Calculations on the (100) surface of BaAgSi [Immm] (6.7 Å film) with r²SCAN+SOC (remark: doubtful: it includes the strain energy of another functional's geometry) yield a surface formation energy of 0.75 J/m².

With HISS, we obtain for a neutral Ca monovacancy (site 1 of 2) in Ca$_3$CrN$_3$ [Cmcm] (supercell size: 28 atoms) a total magnetic moment per cell of 2 Bohr magnetons.

Calculations on Ta$_2$CN(11$\bar{2}$0) [P3m1] (6.5 Å thick) with r2SCAN yield an avg. NN distance r$_{NN}$ of 2.001 Å, a geometric slab thickness excluding atomic radii of 5.118 Å and a shortest interatomic distance d$_{min}$ of 1.966 Å.

Calculations on EuIn$_2$Ir$_4$Ge$_4$(100) [I$\bar{4}$2m] (10.4 Å thick) with r2SCAN yield a magnetic moment of 0.68 Bohr magnetons per atom.

With PBEsol, we obtain for a Cl dopant on an O site (4-fold site) in gadolinium orthochromite (GdCrO$_3$) [Pnma] (1 in every 24 substituted) (remark: not the ground state) a total magnetic moment per cell of 79 Bohr magnetons and a max. atomic spin moment m$_s$ of 6.852 Bohr magnetons.

With HSE06, we obtain for Y$_2$Sc$_3$GaN$_6$(100) [C2/m] (6.9 Å thick) an avg. NN distance r$_{NN}$ of 2.134 Å, a geometric slab thickness excluding atomic radii of 4.517 Å and a shortest interatomic distance d$_{min}$ of 2.078 Å.

With HSE06, we obtain for the (110) surface of NbNi2 [Cmcm] (7.7 Å film) an average DOS within approximately ±0.2 eV of the Fermi level of 0.269 states/eV per atom.

Calculations on NbMoN(110) [P4/nmm] (8.7 Å thick) with r²SCAN+SOC yield a theoretical E$_g$ of 0.00 eV.

Calculations on In substituting for Ge in LaMnGe [P4/nmm] (1 in 8) with PBEsol+DMFT yield a largest long-lived d-shell local moment in the paramagnetic state of 3.610 Bohr magnetons and a max. instantaneous d moment of 3.749 Bohr magnetons.

With HISS, we obtain for a neutral Ga vacancy in Mn4ZnGaC2 [P-6m2] (32-atom cell) an average DOS within approximately ±0.4 eV of the Fermi level of 0.292 states/eV per atom, a spin polarization near E$_F$ of -5.03 %, a total magnetic moment per cell of 48.6 Bohr magnetons and a max. atomic spin moment m$_s$ of 3.258 Bohr magnetons.

With PBEsol+SOC, we obtain for a Ti dopant on a Cd site in orthorhombic cadmium diphosphide (1 in every 8 substituted) a total magnetic moment per cell of 2 Bohr magnetons, a max. atomic spin moment m$_s$ of 1.312 Bohr magnetons and a maximum magnitude of the site-projected orbital moment of 0.030 Bohr magnetons.

Calculations on neutral interstitial H in Ca$_3$Cu$_2$Zn$_2$P$_4$ [P$\bar{3}$m1] (relative to the pure elements, supercell of 44 atoms) with LDA (remark: doubtful: it includes the strain energy of another functional's geometry) yield an E$_{form}$ of 0.12 eV.

With PBEsol, we obtain for Ni$_2$Pd$_2$CuAg [P$\bar{1}$] a magnetic moment of 0.23 Bohr magnetons per atom.

With PBEsol, we obtain for CsLiTeBr4Cl2 [C2] an atomic volume of 35.7 Å^3/atom.

With HSE06, we obtain for a Pt dopant on a Pd site (next to 2 Bi, 2 Mn and 8 Pd) in MnPd$_6$Bi [P4/mmm] (1 in every 24 substituted) (remark: doubtful: it includes the strain energy of another functional's geometry) an energy of substitution of 0.12 eV.

With HSE06, we obtain for CuSn$_2$(111) [Fm$\bar{3}$m] (14.8 Å thick) (remark: doubtful: it includes the strain energy of another functional's geometry) a surface formation energy of 0.50 J/m².